{"compound": "rhombohedral TaLiO₃", "space_group": "R3c, no. 161", "system": "LiNbO₃ prototype, isotropic in-plane tensile strain in (0001), out-of-plane dimension relaxed", "method": "r2SCAN", "remark": "the structure may change to another form before the highest stress; past the first instability in r2SCAN", "d(Li–O) of the most stretched bond at biaxial strain ε = 12.8% [angstrom]": 2.989, "d(Li–O) of the most stretched bond at biaxial strain ε = 13% [angstrom]": 3.027, "d(Li–O) of the most stretched bond at biaxial strain ε = 13.2% [angstrom]": 3.069, "d(Li–O) of the most stretched bond at biaxial strain ε = 13.5% [angstrom]": 3.037, "d(Li–O) of the most stretched bond at biaxial strain ε = 13.8% [angstrom]": 3.000, "d(Li–O) of the most stretched bond at biaxial strain ε = 14% [angstrom]": 3.040}